First-principles data

According to optB88-vdW//rev-vdW-DF2, H2O(ads) → OH(ads) + H(ads) on Mo(110) at a Cl precoverage of 5.3 nm⁻² (cell cross-section 1.12 nm^2) (remark: not checked against measurements) has a reaction energy (each species adsorbed separately) of -1.05 eV.